Relaxed structures from a DFT study of Ru(tmm)(CO)3 adsorbed on Al/Ru-terminated RuAl(110)

They can include metastable forms and reference structures, such as a clean host or a free molecule. Learned potentials proposed many of the starting structures, and made any amorphous part.

A slab (Al56C7H6O3Ru57), relaxed in rev-vdW-DF2 with the first 56 atoms held:
129
Lattice="14.6617 0 0 -4.8872 12.0953 0 0 0 25" pbc="T T F"
Al 3.665 0 6
Al 10.996 0 6
Ru 1.222 0.864 6
Ru 8.553 0.864 6
Al 6.109 1.728 6
Al 13.44 1.728 6
Ru 3.665 2.592 6
Ru 10.996 2.592 6
Al 1.222 3.456 6
Al 8.553 3.456 6
Ru -1.222 4.32 6
Ru 6.109 4.32 6
Al 3.665 5.184 6
Al 10.996 5.184 6
Ru 1.222 6.048 6
Ru 8.553 6.048 6
Al -1.222 6.912 6
Al 6.109 6.912 6
Ru 3.665 7.776 6
Ru 10.996 7.776 6
Al 1.222 8.639 6
Al 8.553 8.639 6
Ru -1.222 9.503 6
Ru 6.109 9.503 6
Al -3.665 10.367 6
Al 3.665 10.367 6
Ru 1.222 11.231 6
Ru 8.553 11.231 6
Al 0 0 8.116
Al 7.331 0 8.116
Ru 4.887 0.864 8.116
Ru 12.218 0.864 8.116
Al 2.444 1.728 8.116
Al 9.774 1.728 8.116
Ru 0 2.592 8.116
Ru 7.331 2.592 8.116
Al 4.887 3.456 8.116
Al 12.218 3.456 8.116
Ru 2.444 4.32 8.116
Ru 9.774 4.32 8.116
Al 0 5.184 8.116
Al 7.331 5.184 8.116
Ru -2.444 6.048 8.116
Ru 4.887 6.048 8.116
Al 2.444 6.912 8.116
Al 9.774 6.912 8.116
Ru 0 7.776 8.116
Ru 7.331 7.776 8.116
Al -2.444 8.639 8.116
Al 4.887 8.639 8.116
Ru 2.444 9.503 8.116
Ru 9.774 9.503 8.116
Al 0 10.367 8.116
Al 7.331 10.367 8.116
Ru -2.444 11.231 8.116
Ru 4.887 11.231 8.116
Al 3.694 0.022 10.235
Ru 1.226 0.845 10.218
Ru 8.545 0.871 10.218
Al 6.092 1.714 10.227
Al 13.443 1.726 10.197
Ru 3.674 2.598 10.212
Ru 10.993 2.59 10.208
Al 1.221 3.446 10.195
Al 8.56 3.463 10.205
Ru -1.229 4.315 10.2
Ru 6.115 4.311 10.217
Al 3.672 5.188 10.202
Al 11.003 5.193 10.222
Ru 1.23 6.048 10.201
Ru 8.556 6.054 10.213
Al 6.109 6.907 10.214
Ru 3.669 7.78 10.209
Ru 10.997 7.785 10.236
Al 1.213 8.633 10.202
Al 8.56 8.645 10.238
Ru -1.239 9.512 10.219
Ru 6.109 9.498 10.205
Al -3.69 10.36 10.188
Al 3.671 10.373 10.205
Ru 1.23 11.234 10.206
Ru 8.552 11.232 10.226
Al 6.101 12.092 10.203
Al -1.216 6.907 10.251
Ru 12.2 0.892 12.287
Al 2.419 1.749 12.292
Al 9.763 1.738 12.346
Ru -0.02 2.584 12.293
Ru 7.332 2.586 12.285
Al 12.21 3.483 12.34
Ru 2.456 4.31 12.283
Ru 9.775 4.327 12.301
Al 0.032 5.138 12.27
Al 7.34 5.176 12.345
Ru 4.886 6.032 12.302
Al 2.451 6.9 12.339
Al 9.804 6.912 12.346
Ru 7.313 7.753 12.298
Al -2.442 8.628 12.342
Al 4.89 8.637 12.339
Ru 2.45 9.488 12.279
Al 0.023 10.308 12.262
Al 7.315 10.387 12.305
Ru 4.885 11.233 12.303
Al 14.636 0.005 12.354
Ru 4.879 0.848 12.425
Al 4.89 3.436 12.356
Ru -2.398 6.058 12.408
Ru 0.016 7.732 12.393
Ru -2.446 11.254 12.356
Al 2.429 12.081 12.355
Ru 9.745 9.507 12.536
C -1.481 7.328 14.097
C -1.679 11.585 14.145
H -1.852 6.261 14.316
H -0.349 7.255 14.281
C 9.004 9.371 14.262
O 4.116 0.192 14.569
Ru -2.972 10.111 14.63
H 10.642 7.4 15.238
C -2.011 8.215 15.175
O 8.403 9.229 15.257
H -0.272 9.524 15.261
C 11.332 8.116 15.691
C -1.254 9.319 15.7
C -3.653 10.89 16.188
H 11.146 8.346 16.74
H -1.332 9.555 16.762
O -4.066 11.413 17.136

A slab (Al56C7H6O3Ru57), relaxed in rev-vdW-DF2 with the first 56 atoms held:
129
Lattice="14.6617 0 0 -4.8872 12.0953 0 0 0 25" pbc="T T F"
Al 3.665 0 6
Al 10.996 0 6
Ru 1.222 0.864 6
Ru 8.553 0.864 6
Al 6.109 1.728 6
Al 13.44 1.728 6
Ru 3.665 2.592 6
Ru 10.996 2.592 6
Al 1.222 3.456 6
Al 8.553 3.456 6
Ru -1.222 4.32 6
Ru 6.109 4.32 6
Al 3.665 5.184 6
Al 10.996 5.184 6
Ru 1.222 6.048 6
Ru 8.553 6.048 6
Al -1.222 6.912 6
Al 6.109 6.912 6
Ru 3.665 7.776 6
Ru 10.996 7.776 6
Al 1.222 8.639 6
Al 8.553 8.639 6
Ru -1.222 9.503 6
Ru 6.109 9.503 6
Al -3.665 10.367 6
Al 3.665 10.367 6
Ru 1.222 11.231 6
Ru 8.553 11.231 6
Al 0 0 8.116
Al 7.331 0 8.116
Ru 4.887 0.864 8.116
Ru 12.218 0.864 8.116
Al 2.444 1.728 8.116
Al 9.774 1.728 8.116
Ru 0 2.592 8.116
Ru 7.331 2.592 8.116
Al 4.887 3.456 8.116
Al 12.218 3.456 8.116
Ru 2.444 4.32 8.116
Ru 9.774 4.32 8.116
Al 0 5.184 8.116
Al 7.331 5.184 8.116
Ru -2.444 6.048 8.116
Ru 4.887 6.048 8.116
Al 2.444 6.912 8.116
Al 9.774 6.912 8.116
Ru 0 7.776 8.116
Ru 7.331 7.776 8.116
Al -2.444 8.639 8.116
Al 4.887 8.639 8.116
Ru 2.444 9.503 8.116
Ru 9.774 9.503 8.116
Al 0 10.367 8.116
Al 7.331 10.367 8.116
Ru -2.444 11.231 8.116
Ru 4.887 11.231 8.116
Al 3.663 0.002 10.221
Ru 1.227 0.844 10.22
Ru 8.553 0.865 10.215
Al 6.106 1.732 10.232
Al 13.448 1.721 10.2
Ru 3.669 2.579 10.214
Ru 11.003 2.591 10.209
Al 8.556 3.445 10.221
Al 1.225 3.453 10.204
Ru -1.22 4.316 10.205
Ru 6.123 4.311 10.211
Al 3.663 5.177 10.197
Al 11.002 5.181 10.214
Ru 8.562 6.043 10.204
Ru 1.219 6.051 10.214
Al -1.228 6.914 10.198
Al 6.118 6.903 10.197
Ru 3.661 7.768 10.2
Ru 10.994 7.773 10.206
Al 1.237 8.646 10.212
Al 8.555 8.638 10.206
Ru -1.218 9.512 10.225
Ru 6.115 9.507 10.196
Al -3.656 10.364 10.225
Ru 1.202 11.241 10.249
Ru 8.547 11.227 10.21
Al 6.099 12.09 10.216
Al 3.654 10.361 10.256
Al 4.921 8.586 12.24
Al 7.374 0.007 12.264
Ru 12.215 0.873 12.288
Al 9.761 1.713 12.335
Al 2.404 1.8 12.301
Ru -0.026 2.592 12.294
Al 4.826 3.498 12.288
Al 12.207 3.464 12.336
Ru 9.779 4.322 12.295
Ru 2.424 4.364 12.301
Al 7.338 5.199 12.339
Ru 4.893 6.039 12.287
Ru -2.435 6.056 12.305
Al 9.786 6.907 12.339
Al 2.46 6.951 12.339
Ru 0.017 7.726 12.277
Ru 7.345 7.773 12.293
Al -2.439 8.646 12.317
Ru 9.764 9.496 12.294
Al 0.067 10.246 12.348
Al 7.328 10.371 12.341
Al 9.759 12.091 12.343
Ru 7.292 2.604 12.385
Al -0.016 5.162 12.35
Ru 4.891 11.198 12.382
Ru -2.405 11.278 12.39
Ru 4.844 0.941 12.513
Ru 2.523 9.557 12.474
C 6.293 1.384 13.909
C -0.874 11.509 13.87
C 3.838 9.898 14.197
H 4.764 10.611 14.205
O 6.752 2.357 14.532
O -1.956 11.49 14.505
Ru 1.099 11.51 14.52
H 4.267 8.954 14.579
H 8.691 0.333 15.213
C 2.92 10.447 15.232
H 1.577 8.733 15.305
C 1.784 9.719 15.723
C 3.037 11.791 15.662
C 5.209 0.039 16.13
H 2.736 12.069 16.672
H 1.484 9.86 16.763
O 4.735 0.413 17.11

A slab (Al56C7H6O3Ru57), relaxed in rev-vdW-DF2 with the first 56 atoms held:
129
Lattice="14.6617 0 0 -4.8872 12.0953 0 0 0 25" pbc="T T F"
Al 3.665 0 6
Al 10.996 0 6
Ru 1.222 0.864 6
Ru 8.553 0.864 6
Al 6.109 1.728 6
Al 13.44 1.728 6
Ru 3.665 2.592 6
Ru 10.996 2.592 6
Al 1.222 3.456 6
Al 8.553 3.456 6
Ru -1.222 4.32 6
Ru 6.109 4.32 6
Al 3.665 5.184 6
Al 10.996 5.184 6
Ru 1.222 6.048 6
Ru 8.553 6.048 6
Al -1.222 6.912 6
Al 6.109 6.912 6
Ru 3.665 7.776 6
Ru 10.996 7.776 6
Al 1.222 8.639 6
Al 8.553 8.639 6
Ru -1.222 9.503 6
Ru 6.109 9.503 6
Al -3.665 10.367 6
Al 3.665 10.367 6
Ru 1.222 11.231 6
Ru 8.553 11.231 6
Al 0 0 8.116
Al 7.331 0 8.116
Ru 4.887 0.864 8.116
Ru 12.218 0.864 8.116
Al 2.444 1.728 8.116
Al 9.774 1.728 8.116
Ru 0 2.592 8.116
Ru 7.331 2.592 8.116
Al 4.887 3.456 8.116
Al 12.218 3.456 8.116
Ru 2.444 4.32 8.116
Ru 9.774 4.32 8.116
Al 0 5.184 8.116
Al 7.331 5.184 8.116
Ru -2.444 6.048 8.116
Ru 4.887 6.048 8.116
Al 2.444 6.912 8.116
Al 9.774 6.912 8.116
Ru 0 7.776 8.116
Ru 7.331 7.776 8.116
Al -2.444 8.639 8.116
Al 4.887 8.639 8.116
Ru 2.444 9.503 8.116
Ru 9.774 9.503 8.116
Al 0 10.367 8.116
Al 7.331 10.367 8.116
Ru -2.444 11.231 8.116
Ru 4.887 11.231 8.116
Ru 1.209 0.874 10.212
Ru 8.563 0.859 10.206
Al 6.125 1.728 10.194
Al 13.424 1.725 10.191
Ru 3.676 2.579 10.212
Ru 10.989 2.59 10.206
Al 1.251 3.481 10.235
Al 8.547 3.451 10.213
Ru -1.217 4.323 10.221
Ru 6.104 4.331 10.207
Al 3.634 5.166 10.239
Al 11.004 5.179 10.221
Ru 8.551 6.04 10.206
Al -1.223 6.914 10.231
Al 6.115 6.923 10.188
Ru 3.66 7.773 10.222
Ru 11.003 7.756 10.217
Al 1.22 8.643 10.229
Al 8.562 8.632 10.2
Ru -1.214 9.489 10.215
Ru 6.119 9.507 10.205
Al -3.659 10.367 10.207
Al 3.67 10.355 10.222
Ru 1.238 11.222 10.214
Ru 8.554 11.227 10.208
Al -1.23 12.082 10.194
Al 6.113 12.092 10.209
Ru 1.204 6.073 10.25
Al 7.346 0.009 12.342
Ru 4.905 0.857 12.268
Ru 12.21 0.867 12.303
Al 2.452 1.744 12.317
Al 9.766 1.735 12.343
Ru -0.02 2.517 12.265
Ru 7.315 2.587 12.305
Al 4.885 3.462 12.312
Al 12.216 3.462 12.318
Ru 9.775 4.311 12.297
Al 0.049 5.067 12.316
Al 7.366 5.168 12.348
Ru 4.971 6.054 12.268
Al 2.537 6.83 12.315
Al 9.76 6.905 12.341
Ru 7.33 7.778 12.295
Al -2.473 8.709 12.298
Al 4.882 8.659 12.314
Ru 9.753 9.493 12.293
Al -0.054 10.401 12.293
Al 7.326 10.371 12.341
Ru 4.898 11.246 12.296
Ru -2.459 11.274 12.307
Ru -2.422 6.086 12.383
Ru 2.397 9.494 12.383
Al 9.759 12.057 12.356
Ru 2.462 4.301 12.479
Ru -0.04 7.825 12.512
C -0.901 6.412 13.87
C 1.581 8.175 13.87
C 2.984 3.59 14.509
Ru 1.077 6.26 14.496
O -1.971 6.357 14.513
O 1.985 9.168 14.514
H 2.618 2.575 14.733
H 4.064 3.606 14.726
H 0.373 3.547 15.344
H 3.879 6.05 15.311
C 2.292 4.568 15.358
C 0.924 4.401 15.749
C 2.898 5.811 15.731
C 0.462 7.129 16.066
H 0.617 4.709 16.75
H 2.719 6.211 16.731
O 0.09 7.659 17.017

A slab (Al56C7H6O3Ru57), relaxed in rev-vdW-DF2 with the first 56 atoms held:
129
Lattice="14.6617 0 0 -4.8872 12.0953 0 0 0 25" pbc="T T F"
Al 3.665 0 6
Al 10.996 0 6
Ru 1.222 0.864 6
Ru 8.553 0.864 6
Al 6.109 1.728 6
Al 13.44 1.728 6
Ru 3.665 2.592 6
Ru 10.996 2.592 6
Al 1.222 3.456 6
Al 8.553 3.456 6
Ru -1.222 4.32 6
Ru 6.109 4.32 6
Al 3.665 5.184 6
Al 10.996 5.184 6
Ru 1.222 6.048 6
Ru 8.553 6.048 6
Al -1.222 6.912 6
Al 6.109 6.912 6
Ru 3.665 7.776 6
Ru 10.996 7.776 6
Al 1.222 8.639 6
Al 8.553 8.639 6
Ru -1.222 9.503 6
Ru 6.109 9.503 6
Al -3.665 10.367 6
Al 3.665 10.367 6
Ru 1.222 11.231 6
Ru 8.553 11.231 6
Al 0 0 8.116
Al 7.331 0 8.116
Ru 4.887 0.864 8.116
Ru 12.218 0.864 8.116
Al 2.444 1.728 8.116
Al 9.774 1.728 8.116
Ru 0 2.592 8.116
Ru 7.331 2.592 8.116
Al 4.887 3.456 8.116
Al 12.218 3.456 8.116
Ru 2.444 4.32 8.116
Ru 9.774 4.32 8.116
Al 0 5.184 8.116
Al 7.331 5.184 8.116
Ru -2.444 6.048 8.116
Ru 4.887 6.048 8.116
Al 2.444 6.912 8.116
Al 9.774 6.912 8.116
Ru 0 7.776 8.116
Ru 7.331 7.776 8.116
Al -2.444 8.639 8.116
Al 4.887 8.639 8.116
Ru 2.444 9.503 8.116
Ru 9.774 9.503 8.116
Al 0 10.367 8.116
Al 7.331 10.367 8.116
Ru -2.444 11.231 8.116
Ru 4.887 11.231 8.116
Al 11.01 0.02 10.19
Ru 1.216 0.863 10.212
Ru 8.567 0.856 10.217
Al 6.114 1.726 10.201
Al 13.433 1.721 10.237
Ru 3.666 2.588 10.209
Ru 10.998 2.592 10.227
Al 8.548 3.449 10.201
Al 1.228 3.457 10.214
Ru -1.213 4.317 10.205
Ru 6.102 4.317 10.208
Al 3.658 5.18 10.204
Al 11.004 5.185 10.2
Ru 8.549 6.041 10.2
Ru 1.219 6.056 10.217
Al -1.225 6.908 10.2
Al 6.118 6.92 10.202
Ru 3.658 7.769 10.207
Ru 11.003 7.783 10.199
Al 1.236 8.652 10.23
Ru -1.218 9.501 10.218
Ru 6.104 9.521 10.217
Al 3.635 10.35 10.236
Al -3.675 10.365 10.222
Ru 1.214 11.227 10.209
Ru 8.542 11.233 10.237
Al -1.227 12.092 10.205
Al 8.555 8.633 10.25
Al 7.311 0.029 12.286
Ru 4.886 0.866 12.291
Al 2.447 1.723 12.341
Ru 0.028 2.6 12.296
Ru 7.319 2.608 12.3
Al 4.875 3.457 12.344
Al 12.209 3.467 12.311
Ru 2.452 4.327 12.307
Ru 9.761 4.327 12.285
Al 0.008 5.177 12.343
Al 7.327 5.191 12.336
Ru -2.42 6.039 12.3
Ru 4.893 6.045 12.277
Al 9.824 6.879 12.268
Ru -0.009 7.767 12.284
Al -2.456 8.642 12.342
Al 4.939 8.603 12.264
Al 7.339 10.36 12.34
Ru -2.442 11.229 12.296
Al 9.77 12.071 12.344
Al 9.77 1.751 12.354
Al 2.451 6.925 12.358
Ru 7.376 7.755 12.392
Ru 2.458 9.509 12.42
Ru 9.759 9.467 12.412
Al 0.01 10.362 12.352
Ru 4.863 11.244 12.36
Ru 12.224 0.886 12.539
C 8.245 9.01 14.101
C 4.293 10.621 14.145
C 12.594 1.534 14.269
H 7.963 7.915 14.292
H 9.379 9.031 14.308
O 3.326 10.006 14.57
Ru 6.117 11.34 14.634
C 7.582 9.8 15.18
O 12.927 2.051 15.265
H 5.77 8.596 15.254
H 9.017 11.425 15.257
C 6.288 9.451 15.698
C 8.111 11.01 15.703
C 10.498 0.142 16.194
H 6.085 9.602 16.76
H 7.951 11.258 16.752
O 10.144 0.701 17.145
